Calculated properties

Within r2SCAN, In substituting for Mg in MgO2 (Pa-3) (25% In) is found to have a unit-cell edge length a of 4.961 Å, an average distance from the dopant site to its 6 nearest neighbors of 2.173 Å and a relative change in mean atomic volume of 7.929 %. Within r2SCAN+D3(BJ)-ATM, the (11-20) surface of Ba2SrAg (R3m) (9.0 Å film) is found to have an average DOS within approximately ±0.2 eV of the Fermi level of 1.429 states/eV per atom. A neutral Os vacancy (site 2 of 2) in hexagonal GdOs$_2$ (P6$_3$/mmc) (Gd-rich limit, 36-atom supercell) was studied in r2SCAN, where its formation energy E$_f$ equals 1.54 eV. Within AM05, a Cd atom occupying a Ga lattice site in trigonal Sc$_3$NiGa$_2$Al$_3$ (P31m) (substitution level 1/6) is found to have an average DOS within approximately ±0.4 eV of the Fermi level of 0.382 states/eV per atom. Within r2SCAN, the (001) surface of KGaH2 (Cmcm) (13.5 Å film) is found to have a specific surface energy of 0.62 J/m^2. A La atom occupying a Ba lattice site in orthorhombic Ba$_2$Pd$_3$Ga$_4$Sn (C222) (substitution level 1/6) was studied in MACE-MPA-0 (machine-learned potential), where its substitutional energy equals -0.64 eV. A neutral Ni-on-Sb antisite (site 3 of 3) in tetragonal MgLa$_2$Ni$_3$Sb$_4$ (P-4m2) (30-atom host supercell) was studied in r2SCAN+rVV10, where its average DOS within approximately ±0.4 eV of the Fermi level equals 0.445 states/eV per atom. The (100) surface of MgZn2SSe2 (I-4m2) (4.0 Å film) was studied in HSE03, where its electron affinity equals 3.13 eV.